Simulation summary

Sr2Cu3O5 (space group Immm) by HSE06 → sizes of the largest moments within atomic spheres (Cu) 0.70 μB
La2AgAlSe5 (space group Cmc2_1) by r²SCAN+rVV10 → electrons per atom (filled shells, Se 4p) 4.7, band centre from the valence band top (filled shells, Se 4p) -2.44 eV
K4SnSiSe6 (space group P1) by r²SCAN+rVV10 → field gradient Vzz (Sn) -11.9 ×10²¹ V/m², field gradient's asymmetry (Sn) 0.89, field gradient Vzz (Si) -2.97 ×10²¹ V/m², field gradient's asymmetry (Si) 0.90
TaSe2 (space group R-3m) by r²SCAN+rVV10 → width of hyperbolic range 0.45 eV, mean interband ε2 from 800 to 2500 nm 13